DFT results

Calculations on Ti substitution for Si at the (113) TB of C54 TiSi$_2$ (most stable site, one antisite atom per 0.72 nm², with a the shortest axis and c the longest) with DFT-r2SCAN yield a closest Ti-Si contact of the antisite atom of 2.62 Å, a nearest-neighbour Ti-Ti distance of the antisite atom of 2.80 Å, a Bader charge of the Ti antisite of 1.15 e, a local magnetic moment (Hirshfeld) on the Ti antisite atom of 0.00 μB and a Voronoi volume of the Ti antisite of 15.6 Å^3.